DFT results

crystal; symmetry; system; theory; result
La3Te2S; P-3m1; at 4 GPa; HISS; electronic density of states near the Fermi level (within about 0.2 eV) 0.486 states/eV per atom
Mg3HgO4; P3m1; -; PBEsol; "polycrystalline Young's modulus (Hill) 78.06 GPa; VRH Poisson's ratio 0.383; longitudinal sound velocity vl (polycrystalline) 5.279 km/s; polycrystalline transverse sound velocity 2.298 km/s; θD from the mean sound velocity 327.7 K"
trigonal Ga3PAsSb; P3m1, #156; -; PBEsol; enthalpy of formation -0.2 eV per atom
hexagonal intermetallic K2NaBi; P63/mmc, #194; ε_biax = -3% in the (0001) plane; r²SCANh; calculated minimum direct band gap 0.699 eV
orthorhombic ordered Ga0.25Al0.75N; Pmn21, #31; -; r2SCAN; "average high-frequency dielectric constant 4.473; directionally averaged long-wavelength refractive index 2.115"
Li2RaPbSe4; I-42m; -; PBEsol; volume 28 Å³ per atom
tetragonal intermetallic Zr2TiSn; P4/mmm, #123; -; OFR2; calculated bandgap 0.0 eV
orthorhombic In5NP3As; Imm2, #44; -; B3PW91; calculated bandgap 0.8 eV
tetragonal Cs2AgCl7 (cesium silver chloride); I4/mmm, #139; -; DD-RSH-CAM; calculated bandgap 2.5 eV
triclinic BaAg2SiS3Se; P1, #1; -; revTPSS; CBM effective mass 0.25 mₑ
tetragonal HgAt2; P42/nmc, #137; -; PET-MAD-S 1.6+D3(BJ) (machine-learned potential); bulk modulus B 17 GPa
hexagonal strontium disilicide (SrSi2); P63/mmc, #194; -; r2SCAN; electron-phonon resistivity at 300 K 24 μΩ-cm